First-principles data

compound; symmetry; case; theory; result
GaAlBi2; Fdd2; -; MACE-MPA-0 (machine-learned potential); average volume per atom 32.8 Å³/atom
Sr4Ti3O10; I4/mmm; -; DFT (r2SCAN); conduction-band effective mass 0.66 mₑ
PbBi2Te2Se2; P2/m; uniaxial strain ε = +1.5% along [100]; r²SCAN+rVV10; "distance from Se to its farthest first-shell neighbor 3.264 angstrom; mean transverse strain ε_trans -0.489 %"
GeSn3TeSe3; Amm2; -; DFT (r2SCAN); formation energy per atom -0.30 eV atom⁻¹
KAuCdS2; P2/c; -; mBEEF; reciprocal of the direction-averaged inverse hole effective mass 1.025 mₑ
CaAu4Bi4; I4/m; -; DFT (PBEsol); "lattice parameter a 9.822 angstrom; lattice parameter c 4.844 angstrom; density 11.82 g/cm3; average distance from each atom to its closest neighbor 2.861 angstrom"
CdSb2; P-3m1; -; DFT (r2SCAN); "lattice parameter a 4.186 angstrom; lattice parameter c 5.576 angstrom; density 6.985 g/cm3; average distance from each atom to its closest neighbor 3.020 angstrom"
Cs2ScI5; P4/mmm; -; hybrid DFT (HSE06); formation energy per atom -1.66 eV atom⁻¹